{"compound": "free-standing (001) slab of polar orthorhombic (Pca21) ZrO2 with 6 cation layers", "system": "polar axis c, 1×2 cell, with 2 × (OH⁻ added on the positive face and H⁺ added on the negative face), doped with 2 N for O and 1 O vacancy per 53 Å² cell, dopants in the middle layers", "method": "r²SCAN on r²SCAN+rVV10 geometries", "remark": "not checked against measurements; the doped film is only metastable", "N solution energy E_sol (NH3 as source, H2O as by-product) [eV per N]": 3.117}